DFT results

- Ga4Al4N5As3 [Cm]: r2SCAN density of states within about 0.4 eV of the Fermi level 0.053 states/eV per atom
- Mg$_2$AgGaS$_4$ [No. 121], (100) surface plane, 14.2-Å-thick slab: HSE06 calculated smallest direct gap 2.624 eV
- Ag$_7$Al$_3$ [No. 25], (110) surface plane, 9.4-Å-thick slab: LDA density of states within about 0.2 eV of the Fermi level 0.335 states/eV per atom
- PtNi$_3$Al$_4$ [No. 139], neutral aluminum-site vacancy, 32-atom supercell, elemental reference states: SG4 (remark: doubtful: it includes the strain energy of another functional's geometry) defect formation energy 2.54 eV
- Hf3ZrS7Se [P3m1], I substituting for S (site 1 of 7), 1 in 28: r2SCAN+D3(BJ) lattice constant a 3.656 Å, lattice constant c 24.02 Å, mean distance from the doped site to its 3 nearest neighbours 2.960 Å, change in volume per atom 1.653 %
- TiSiO$_4$ [No. 186]: rigid-ion Morse (force field) highest zone-centre vibration of the computed cell 1058 cm⁻¹
- TiRuSi [No. 62]: r2SCAN+D3(BJ)-ATM density of states within about 0.4 eV of the Fermi level 0.442 states/eV per atom
- V$_3$Ga$_2$, slab model of the (100) surface, approximately 10 Å thick, with Zn on the outermost Ga sites: PBEsol density of states within about 0.2 eV of the Fermi level 0.989 states/eV per atom, spin polarisation near the Fermi level -8.22 %, largest spin moment on one atom 0.315 μB